1. PbMgF6 (01-12) [R-3, #148]: r2SCAN+rVV10 surface energy 0.55 J/m2
2. CuCd2InS4 [Cm, #8]: hybrid DFT (HSE06) atomic volume 23.6 Å3/atom
3. CaInO2Cl [C2/m, #12]: r2SCAN+rVV10, averaged at 300 K avg. mh* 5.71 m_e
4. Hg8Cd15PtSe16S8 [P1, #1], spin-restricted: r2SCAN+rVV10 ρ_calc 6.44 g cm⁻³, cohesive energy 2.58 eV per atom
5. Ru2B3 (20-21) [P63/mmc, #194]: DFT-LDA surface energy 3.17 J/m2
6. Fe5Ni [Cmmm, #65]: DFT (r2SCAN) total magnetic moment per atom 2.45 μB per atom
7. Hg3Cd8RuSe12 [P1, #1], spin-restricted: r2SCAN+rVV10 E_f -0.46 eV per atom
8. Sc2TaC3 (010) [Immm, #71]: DFT (r2SCAN) (remark: on (010), next to C) r2SCAN dissociative adsorption energy of H2 (adjacent fragments) -2.47 eV